Calculated properties

Crystal; Space group; System; Method; Remark; Result
cubic Ta (tantalum metal); Im3̄m; copper replacing tantalum at the pure edge (1/2)⟨111⟩ dislocation, slip vector 1/2⟨111⟩ on (110), line sense along ⟨112⟩, one defect per 8.0 Å of dislocation length; r2SCAN on PBEsol geometries; this method missed its lab check; binding energy to the dislocation (positive if they attract) 0.78 eV
gas-phase dissociative ionization e⁻ + Ga(MeCp)Me → GaMe + MeCp⁺ + 2 e⁻; -; -; PBE0-D3(BJ)//ωB97X-D3(BJ); "not checked against measurements; a ground state's spin is unsure"; thermochemical threshold energy at 0 K 9.13 eV
gas-phase reaction In(tBu)Cl2 → InHCl2 + Me2C=CH2; -; -; r2SCAN-D4//PBE0-D3(BJ); not checked against measurements; reaction enthalpy at 298 K 91.1 kJ/mol
anatase titania; -; point defect Cu_Ti, charge +2, spin 5/2, about Cs symmetry, nucleus: Cu with 6 O at 1.93 to 2.01 Å, part of the defect and with the most spin; DD-PBE0 on HSE06 geometries; "transition-metal guests' couplings missed their lab check; a lower, rearranged state exists; much of the isotropic part may be the PAW potential's error; the orbital term is left out, and may be large"; isotropic ⁶³Cu hyperfine coupling a -129 MHz
wurtzite Al0.67Sc0.33N with B on 8.33% of the cation sites; -; (0001) film at -3% biaxial strain, one quasi-random Al28Sc16B4N48 cell, uniform polarization reversal through the layered hexagonal structure; DFT (PBEsol); "the same calculation in r2SCAN+rVV10 missed its lab check; real films switch at far lower fields"; "intrinsic coercive field from the path's steepest slope (forward) 27.9 MV/cm; intrinsic coercive field from the path's steepest slope (backward) 26.6 MV/cm"
uncovered (0001) face of ruthenium; -; "Cl atom (bonded to Ta, and to Ru of the surface; one of 2 alike) of intact adsorbed TaCl5, surface coverage 0.99 nm⁻²"; PBEsol ΔSCF on r2SCAN+rVV10 geometries; not checked against measurements; core-level Cl 2p3/2 binding-energy shift (relative to Cl bonded to Ta in gaseous TaCl5, 2.32 Å from its heavy neighbour, after adding the adsorbate-free surface's work function) -1.32 eV
Cu dissolved interstitially in a-SiCN:H with 39% H; -; charge state +1, E_F at midgap, averaged over the lowest-energy site of each cell; r2SCAN+rVV10 on r2SCAN geometries; "not checked against measurements; the glass is a bond-switching model; the glass settled further in some cells"; "solution energy (against bulk Cu) 1.98 eV; solution energy (against a free Cu atom) -2.15 eV"
diffusion of the Co self-interstitial along the Σ3 (112)[1-10] symmetric tilt grain boundary in fluorite CoSi2; -; -; RPBE; "not checked against measurements; not relaxed in its magnetic state"; migration barrier (along [1-10]) 1.63 eV
gas-phase reaction BMe2(OMe) → BMe2 + OMe; -; -; CCSD(T)//PBE0-D3(BJ); not checked against measurements; bond dissociation enthalpy at 298 K 574.5 kJ/mol
tetragonal (P42/nmc) HfO2 with Gd on 12.5% of the cation sites, Ce on 6.25% of the cation sites and compensating vacancies on 3.12% of the O sites; -; stress-free, one quasi-random Hf26Gd4Ce2O62 cell; DFT-LDA; "the same calculation in r2SCAN+rVV10 missed its lab check; the tetragonal cell is distorted, and is tetragonal only on average"; "mean static permittivity (at fixed strain) 30.1; lowest principal static permittivity (at fixed strain) 25.9; middle principal static permittivity (at fixed strain) 27.9; highest principal static permittivity (at fixed strain) 36.5"
pristine tetragonal SrTiO₃(001) with SrO termination; -; "etch step *OH + *OH → *O + H2O(g) (H2O forming from OH and a neighbouring OH; once the site has reacted with 2 HBr), 1.21 nm² supercell"; r2SCAN+rVV10; "not checked against measurements; a higher saddle may lie on the way; the initial surface may have a lower form; the saddle covers only a later part of the step"; "activation barrier 0.40 eV; overall barrier (largest rise from any state to a later one, desorption included) 1.52 eV"
Al(C₂H₅)₃ adsorbed on the mixed aluminum/nickel-terminated (110) face of NiAl already carrying 12.8 aluminum adatoms per square nanometer; -; supercell area of 0.94 nm²; rev-vdW-DF2; an adsorbed state may be short-lived; "net Bader charge on the adsorbate -0.37 e; work function change on adsorption -0.26 eV; highest harmonic wavenumber of the adsorbate 3000 cm-1"
O-covered Cu(111) at a coverage of 4.6 O atoms/nm², starting from the clean surface; -; 0.66 nm² supercell; RPBE//r2SCAN+rVV10; r2SCAN+rVV10 missed its lab check on level shifts; "work function 5.46 eV; change in work function from the unmodified surface 0.80 eV"
dissociation of adsorbed SiH₄ into adsorbed SiH₃ and H on the Si-terminated C54-TiSi₂(111) surface precovered with 3.7 N(CH₃)₂/nm²; -; supercell area of 1.36 nm²; rev-vdW-DF2; "this method missed its lab check on clean surfaces' barriers; the barrier may be far too high, as the top wasn't joined to the reactant; no saddle, as the path falls straight to the products"; "energy of the proposed path's top above the separately adsorbed products 0.82 eV; energy of the proposed path's top relative to the gas-phase reactant 0.25 eV"
ZrCl₄/Ti(0001), clean surface; -; molecular adsorbate, areal density 0.84 nm⁻²; r2SCAN+rVV10; "partly dissociated, with a bond stretched by over 18%; may include a change of the slab's magnetic state; the slab's magnetism is unchecked; the slab's magnetism is probably much exaggerated; at best metastable, as a reacted form is lower in r2SCAN+rVV10; some Bader basins are ill defined"; net Bader charge on the adsorbate -2.12 e
Si vacancy near the interface of HfO2/SiO2 on Si0.75Ge0.25(001) strained to Si; -; 1.7 Å into the Si0.75Ge0.25 from interface 1, the upper (001) face of Si0.75Ge0.25 against SiO2, at a site bonded to 1 Ge + 3 Si; hybrid DFT (HSE06); one site in one model; "net spin moment (charge state -2) 0.00 μB; shortest distance across the vacancy, Si-Si (charge state -2) 3.25 Å"
gaseous SiCl2(OiPr); -; name: dichloro(isopropoxo)silicon; B2GP-PLYP-D3(BJ)//ωB97X-D3(BJ); not checked against measurements; "vertical ionization energy 8.37 eV; adiabatic ionization energy 7.00 eV; vertical electron affinity 1.25 eV; adiabatic electron affinity 2.50 eV; anion vertical detachment energy 3.45 eV"
gas-phase dissociative electron attachment e⁻ + BMeF2 → BMeF⁻ + F; -; -; r2SCAN-D4//ωB97X-D3(BJ); not checked against measurements; thermochemical threshold energy at 0 K 7.09 eV
Al-rich antiphase boundary on (1 0 1) with displacement vector 1/2[1 -1 0] in L12 Al3Li; -; -; PBEsol + Landauer transport; the same calculation in r2SCAN missed its lab check on pure metals' clean boundaries; "specific resistance 0.311 fΩ m²; mean electron reflection probability 22.7 %; Landauer conductance per area 0.7317 ×10¹⁵ S/m²"
gas-phase dissociative electron attachment e⁻ + Zn(OMe)2 → Zn(OMe) + OCH3⁻; -; -; CCSD(T)//ωB97X-D3(BJ); not checked against measurements; thermochemical threshold energy at 0 K 2.17 eV
gaseous TaF3(NHtBu); -; name: (tert-butylamido)trifluorotantalum; ωB97M-V//ωB97X-D3(BJ); not checked against measurements; adiabatic ionization energy 6.27 eV
SiCl2CH3 adsorbed on Co(0001); -; -; rev-vdW-DF2; -; "shortest bond from adsorbate Si to surface Co 2.19 Å; shortest bond from adsorbate Cl to surface Co 2.48 Å; C-H bond length within the adsorbate 1.10 Å; C-Si bond length within the adsorbate 1.87 Å; Si-Cl bond length within the adsorbate 2.21 Å"
AlCp adsorbed on Al/Rh-terminated RhAl(110); -; -; detailed balance with unit sticking on RPBE//rev-vdW-DF2; the same calculation in rev-vdW-DF2 missed its lab check on binding energies; "log10 of the desorption rate constant in s⁻¹ (200 °C) -8.5; log10 of the desorption rate constant in s⁻¹ (300 °C) -4.2; log10 of the desorption rate constant in s⁻¹ (400 °C) -1.2"
uncovered (111) face of platinum; -; "C atom (in C9H9O3Ru; bonded to 2 H and C, and to Pt of the surface) of the adsorbed product of the step Ru(dmbd)(CO)3 → C9H9O3Ru* + H* (Ru(dmbd)(CO)3 dissociates at a C-H bond of one of the diene's methyls; dmbd = 2,3-dimethylbutadiene), surface coverage 0.94 nm⁻²"; r2SCAN on r2SCAN+rVV10 geometries; "the program warned about the relaxation's electronic state; the product may have lower forms"; "Bader charge of C (ground state) -0.06 e; Bader charge of C (with the core hole, counting its charge) -1.05 e; adsorbate's gain of Bader electrons with the core hole (which overstates the charge transfer) 0.87"
Cu at the Σ5 [001] symmetric tilt grain boundary with (210) boundary plane in fcc Ir; -; sitting substitutionally on Ir positions, solute excess counted as 6.05 solute atoms per nm²; DFT (r2SCAN); -; "shortest Cu-Ir distance 2.57 Å; Bader charge of the Cu solute 0.37 e; expansion normal to the boundary, relative to the clean one -0.13 Å"
F-covered α-cristobalite SiO₂(101) (4.9 F atoms/nm²); -; recoil ejection of F from the surface, F recoil perpendicular to and away from the surface, outermost site, 1 F–Si surface bond, cell area 1.63 nm², 0 K; r2SCAN+rVV10 on r2SCAN geometries; not checked against measurements; frozen-atom removal energy (to take neutral F far away with every atom frozen) 7.10 eV
SiO₂ on (11̄00) 4H-SiC; -; "Si atom (bonded to 4 O at 1.60 to 1.64 Å; 4.0 Å into the amorphous SiO2 from the interface) in a stack"; r2SCAN ΔSCF on HSE06 geometries; "atoms' shifts narrowly missed their lab check; one small model of the interface; the frozen core made Si's shifts 12% too large in test molecules; includes this model's interface dipole"; core-level Si 2p binding-energy shift (relative to the mean line inside the 4H-SiC) 2.71 eV
the gas-phase reaction Al(N(CH3)2)F2 → Al(CH3NCH2)F + HF; -; -; optB88-vdW//PBE0-D3(BJ); not checked against measurements; reaction enthalpy at 298 K 350.9 kJ/mol
Na/1T-ZrS₂ monolayer with one upper-face S monovacancy (one Na atom, no substrate); -; adsorbed from below; r2SCAN+rVV10; -; "Bader charge of Na 0.90 e; shortest Na-S distance 2.74 Å"
a-Si₂N₂O; -; one H2O molecule, TS geometry, bottleneck site of one supercell, within a ring formed by 6 Si, 3 N and 3 O atoms, centred 1.4 Å from the closest atom of the undistorted network, shortest contact H···O = 1.47 Å; r2SCAN+rVV10; "a learned potential made the glass; for the intact gas, which may also react with the glass"; "harmonic wavenumber of the guest with the glass held still (highest mode) 3510 cm-1; harmonic wavenumber of the guest with the glass held still (2nd highest mode) 2990 cm-1; harmonic wavenumber of the guest with the glass held still (3rd highest mode) 1540 cm-1; harmonic wavenumber of the guest with the glass held still (4th highest mode) 1090 cm-1; harmonic wavenumber of the guest with the glass held still (5th highest mode) 910 cm-1; harmonic wavenumber of the guest with the glass held still (6th highest mode) 770 cm-1"
gas-phase dissociative electron attachment e⁻ + Cu(OH)(Me-amd) → Cu(Me-amd)⁻ (rearranged) + OH; -; Me-amd: N,N'-dimethylacetamidinato; r2SCAN-D4//ωB97X-D3(BJ); "not checked against measurements; the double hybrid and the other functionals disagree"; thermochemical threshold energy at 0 K 2.47 eV
slab model of the tetragonal HfO₂ (100) surface (P42/nmc, free-standing, 6 cation layers); -; indices based on a 3.6 × 3.6 × 5.2 Å unit cell, bare surfaces; r2SCAN+rVV10; "this method missed its lab check; the film left that phase as it relaxed, and what it became depends on the search"; "change from the bulk in the spacing between cation layers 1 and 2 (counted from the surface, mean of both faces) -35.5 %; change from the bulk in the spacing between cation layers 2 and 3 (counted from the surface, mean of both faces) 40.2 %; change from the bulk in the spacing between cation layers 3 and 4 (counted from the surface, mean of both faces) -29.6 %"